Calculated properties

Ti2Co2SiGe (P21/m), 2 + 2 superlattice by r²SCAN => calculated band-gap energy 0.00 eV